Computed values

Ca3Bi2Te6 in R-3m | r2SCAN+U | shear modulus G: 17 GPa | E: 41 GPa
MoGaO₄ in I4₁md | r2SCAN+U | shear modulus G: 105 GPa | E: 271 GPa
AlW₂ in I4/mmm | r2SCAN meta-GGA | shear modulus G: 100 GPa | E: 263 GPa
PbLi₂O₃ in C2/c | r2SCAN meta-GGA | shear modulus G: 53 GPa | E: 132 GPa
C14 Fe₂Sc | r2SCAN meta-GGA | shear modulus G: 55 GPa | E: 142 GPa
FeBa₂O₃Br in P4/nmm | r2SCAN+U+rVV10 | shear modulus G: 35 GPa | E: 88 GPa
PbTi₂C MAX phase | r2SCAN meta-GGA | shear modulus G: 81 GPa | E: 201 GPa
columbite-type V₂ZnO₆ | r2SCAN+U | shear modulus G: 62 GPa | E: 166 GPa
Ca₂Sr₂P₂O in I4/mmm | r2SCAN+rVV10 | shear modulus G: 47 GPa | E: 112 GPa
Sr₂SF₂ in P3̄m1 | r2SCAN meta-GGA | shear modulus G: 35 GPa | E: 87 GPa
CaTaN2 in R-3m | r2SCAN meta-GGA | shear modulus G: 158 GPa | E: 381 GPa
Hf2CoAl8 in P4/mmm | r2SCAN meta-GGA | shear modulus G: 81 GPa | E: 199 GPa
GaRh₃La₂ in R3̄m | r2SCAN meta-GGA | shear modulus G: 41 GPa | E: 110 GPa
Y4Co3Ga16 in P4/mmm | r2SCAN meta-GGA | shear modulus G: 65.5 GPa | E: 160 GPa
MoP₂ in Cmc2₁ | r2SCAN meta-GGA | shear modulus G: 135 GPa | E: 325 GPa
Na2WO4 in Fd-3m | r2SCAN meta-GGA | shear modulus G: 34 GPa | E: 86 GPa